Simulation summary

When RhSi [Pnma] (0.2 at.% excess Rh) is calculated with r²SCAN + transition-state theory with r²SCAN vibrations (remark: this method missed its lab check on diffusion in compounds; a lower path may exist), the Arrhenius activation energy at 300 °C of the net-transport (not tracer) diffusivity of Si (along c) is 1.51 eV, the log10 of the net-transport (not tracer) diffusivity of Si in cm²/s at 100 °C (along c) is -25.9, the log10 of the net-transport (not tracer) diffusivity of Si in cm²/s at 300 °C (along c) is -18.7, the log10 of the net-transport (not tracer) diffusivity of Si in cm²/s at 400 °C (along c) is -16.8, the prefactor of the net-transport (not tracer) diffusivity of Si (along c) is 3e-06 cm²/s and the activation volume of the net-transport (not tracer) diffusivity of Si (along c) is 0.63 atomic volumes.